PbCd5S6 (space group R3) was studied in GGA-PBEsol, where its elastic-constant Debye temperature TD equals 170.8 K.
V2MoN3 (space group R32) was studied in PET-MAD-S 1.6 (machine-learned potential), where its elastic tensor component C44 equals 224.1 GPa, its Poisson's ratio from the Hill-averaged bulk and shear moduli equals 0.195, its longitudinal wave speed cL in a polycrystal equals 8.977 km/s, its shear sound speed (polycrystalline) equals 5.526 km/s and its elastic-constant Debye temperature TD equals 871.0 K.
Within GW (G0W0 from r²SCAN), NaIrS2 (space group R-3m) is found to have a calculated E_gap of 1.92 eV.
Within r²SCAN, beryllium sulphide (BeS) (space group P42/mnm) is found to have an average volume per atom of 15.1 Å³ per atom.